cubic Al8AsN7 (#216) was studied in HSE, where its hole mass (harmonic mean over directions) equals 0.464 m_e. ScKTe2 (P-3m1) was studied in GGA-PBEsol, where its hole mass (harmonic mean over directions) equals 0.258 m_e, its shear modulus (Hill average) equals 19.35 GPa, its Young's modulus (Hill average) equals 48.55 GPa, its elastic constant C11 equals 58.54 GPa and its elastic constant C12 equals 21.09 GPa.